{"compound": "NiAl", "space_group": "Pm-3m", "system": "dissolved Ir, rich limits set by the pure elements or spontaneous vacancies, ignoring other compounds", "method": "optB86b-vdW on r²SCAN geometries", "remark": "the same calculation in r2SCAN missed its lab check", "equilibrium Ea for Ni-vacancy-assisted diffusion from the ground-state site, Ni-rich [eV]": 4.27, "equilibrium activation energy for diffusion by the Ni vacancy mechanism, relative to its most stable site (Al-rich limit) [eV]": 3.21}
{"compound": "Ni3Si (trinickel silicide)", "space_group": "Pm-3m", "system": "Sc dissolved, chemical-potential range limited by precipitation of the pure elements or by vacancies forming spontaneously, without other compounds as competing phases", "method": "optB86b-vdW on r²SCAN geometries", "remark": "the same calculation in r2SCAN missed its lab check; this route is in doubt", "equilibrium Ea for Ni-vacancy-assisted diffusion from the ground-state site, Ni-rich [eV]": 3.92, "equilibrium activation energy for diffusion by the Ni vacancy mechanism, relative to its most stable site (Si-rich limit) [eV]": 1.68}